Calculated properties

With hybrid DFT (HSE06), we obtain for Ba2Mg2AsPH2 [P31m] a crystallographic density D_x of 4.127 g cm⁻³, an average nearest-neighbor distance ⟨d_NN⟩ of 2.266 Å, a unit-cell parameter a of 7.708 Å, a unit cell dimension c of 10.12 Å, an average distance d_avg from As to the 3 nearest atoms of 2.632 Å and an average distance d_avg from P to the 3 nearest atoms of 2.567 Å. Calculations on Na2WO4 [R-3] with DFT (r2SCAN) yield a crystallographic density D_x of 3.832 g cm⁻³, an average nearest-neighbor distance ⟨d_NN⟩ of 1.914 Å, a unit-cell parameter a of 15.74 Å, a unit cell dimension c of 10.68 Å and an average distance d_avg from Na to the 4 nearest atoms of 2.278 Å. With DFT (PBEsol), we obtain for ScSbS2 [C2/c] a crystallographic density D_x of 4.173 g cm⁻³, an average nearest-neighbor distance ⟨d_NN⟩ of 2.554 Å, a unit-cell parameter a of 16.48 Å, a lattice constant b of 3.566 Å, a unit cell dimension c of 6.307 Å and a β (conventional cell) of 97.48 °. Calculations on La5As4Sb [C2/m] with DFT (PBEsol) yield a crystallographic density D_x of 6.287 g cm⁻³, an average nearest-neighbor distance ⟨d_NN⟩ of 3.052 Å, a unit-cell parameter a of 14.49 Å, a lattice constant b of 4.362 Å, a unit cell dimension c of 10.72 Å and a β (conventional cell) of 119.6 °.